* La2O2Se (P-3m1), interstitial O: DFT-HSE06 E(2-/0) - E_VBM 0.88 eV, E_CBM - E(2-/0) 2.50 eV